Computed values

Li2MgBr4 (#65) was studied in HSE06 hybrid DFT, where its calculated E_gap equals 5.80 eV.